{"compound": "boron nitride", "system": "boron recoil atom, hexagonal BN structure, bonded to 3 N, 192-atom cell at 0 K, at r2SCAN+rVV10's lattice, kicked about 3° off [11-20], 33° from pointing at a bonded neighbour, on a line that passes 0.1 Å from the B atom 2.5 Å ahead", "method": "r2SCAN molecular dynamics", "maximum kinetic energy of any atom other than the PKA at a recoil energy of 35.7 eV [eV]": 5.8, "maximum kinetic energy of any atom other than the PKA at a recoil energy of 42.8 eV [eV]": 8.5, "maximum kinetic energy of any atom other than the PKA at a recoil energy of 51.4 eV [eV]": 13.2, "maximum kinetic energy of any atom other than the PKA at a recoil energy of 61.6 eV [eV]": 19.6, "maximum kinetic energy of any atom other than the PKA at a recoil energy of 74 eV [eV]": 27.1, "maximum kinetic energy of any atom other than the PKA at a recoil energy of 81 eV [eV]": 32.0}